Computed values

r2SCAN+rVV10 gives trigonal ordered Fr3TeSe0.5S0.5 (space group P3) a formation energy of -1.17 eV/atom.

Stillinger-Weber (force field) gives trigonal CdHg2Se3 (space group P3m1) a volume of 28.0 Å³/atom.

PBEsol gives orthorhombic SrSnSSe (space group Pmm2) (remark: doubtful: the gap is so narrow that the bands may be inverted) a hole mass (harmonic mean over directions) of 0.076 m_e.

rSCAN gives β1-Cu3Al (space group Fm-3m) a density of states within about 0.2 eV of the Fermi level of 0.257 states/eV per atom and a mean Fermi velocity of 12.22 10⁵ m/s.

r²SCAN predicts that orthorhombic SbPO4 (space group Cmcm) has a formation energy of -2.03 eV/atom.

SevenNet-l3i5+D3(BJ) (machine-learned potential) predicts that LiNbOsSn (space group F-43m) has a lowest optical phonon at the zone centre (negative if imaginary) of 118.3 cm⁻¹.

r²SCAN gives Mo3Ru5 (space group P-6m2) a resistivity from phonons at 300 K (in the basal plane) of 18.60 μΩ cm, a resistivity from phonons at 300 K (along c) of 39.24 μΩ cm, an electron-phonon coupling constant λ of 0.797 and an electrons' mean free path at 300 K of 3.710 nm.

PBEsol gives chalcopyrite BeSiAs2 (remark: without LO-TO splitting) a highest zone-center phonon frequency of 559 cm-1.